First-principles data

r2SCAN ΔSCF on r2SCAN+rVV10 geometries predicts that a surface Zr atom (bonded to 6 O; 0.9 Å below the adsorbate-free surface's top heavy atom) beside reacted acetylacetone (enol) (split into C5H7O2 (on Zr) and H (on O)) on clean (001) face of ZrO2 in the monoclinic phase (coverage 0.93 per nm²) (remark: its lab check passed, but had no case like this; the surface is metastable, as it has a lower form; other products may be lower; less sure for a transition metal in a compound) has a core-level Zr 3d5/2 binding-energy shift (relative to the substrate's own line) of -0.07 eV, an initial-state part of the Zr 3d5/2 shift (relative to the substrate's own line) of -0.20 eV and a final-state (screening) part of the Zr 3d5/2 shift (relative to the substrate's own line) of 0.13 eV.